Calculated properties

Q: What does r²SCAN on HSE06 geometries give for the complex formed by a sulfur-for-nitrogen substitution and a titanium-for-aluminum substitution in wurtzite AlN (P6₃mc) (charge +1, spin 1/2, about Cs symmetry, nucleus: Al with 4 N at 1.86 to 1.94 Å, 2.76 Å from the atom with the most spin, mean of 2 alike) (remark: the isotropic part lacks core polarization)?
A: The a_iso(²⁷Al) is 13.5 MHz and the axial part b of the aluminum-27 hyperfine interaction (A∥ = A_iso + 2b) is -0.47 MHz.

Task: estimate the HSE06 result for Re on Al's site in alpha-Al2O3 (R-3c) (charge +1, spin 3/2, about C3 symmetry, nucleus: Al with 6 O at 1.82 to 2.01 Å, 2.87 Å from the atom with the most spin, mean of 3 alike) (remark: the isotropic part lacks core polarization).
Answer: a_iso(²⁷Al) 5.33 MHz and axial part b of the aluminum-27 hyperfine interaction (A∥ = A_iso + 2b) 0.78 MHz